Cs3CoH6 (space group Fm-3m), neutral cesium monovacancy (6-fold site), 30-atom simulation cell; LDA; total magnetic moment per cell: 1 μ_B; largest atomic spin magnetic moment: 0.371 μ_B
ordered Ge0.125Si0.875 (space group C2/m), antimony-on-germanium substitution, 1 in every 6 substituted; LDA; calculated HOMO-LUMO energy gap ΔE_HL: 0.000 eV
IrRh4Al5 (space group P4/mmm), neutral aluminum monovacancy (site 3 of 3), 40-atom simulation cell; r2SCAN; average outward movement of the atoms coordinating the defect site: -0.016 angstrom; largest atomic shift in the host crystal: 0.093 angstrom
SrMg3SnN4 (space group Cm), (010) surface, 5.2 Å film; HSE06; calculated direct band gap: 0.490 eV
Sr2PtZn3Ga4 (space group P-4m2), neutral gallium monovacancy (site 3 of 3), 30-atom cell, chemical potentials of the pure elements; PBEsol; defect formation energy: 1.29 eV
Sm3AlC (space group Pm-3m), neutral Al vacancy, 40-atom cell; PBEsol; DOS within ~0.4 eV of E_F: 4.382 states/eV per atom; degree of spin polarisation around E_F: 79.00 %; largest atomic spin magnetic moment: 5.333 μ_B
Y2ScIrGa3Sn2 (space group Amm2); PET-MAD-S 1.6 (machine-learned potential); Debye temperature from elastic constants: 286.5 K
corundum-type Ti2O3, silicon-on-oxygen substitution, 1 in every 24 substituted; PBEsol; substitutional energy: 8.73 eV